Compound & Symmetry & Functional & Remark & Density [g/cm³] \\
\hline
La$_{3}$Os & Pnma & r2SCAN & - & 8.03 \\
Ca2MnSe3 & Cmcm & r2SCAN+rVV10 & elastically unstable & 4.12 \\
CaPdF$_{5}$ & Immm & r2SCAN & - & 3.68 \\
V$_{2}$CoPt & P4/mmm & r2SCAN & - & 11.5 \\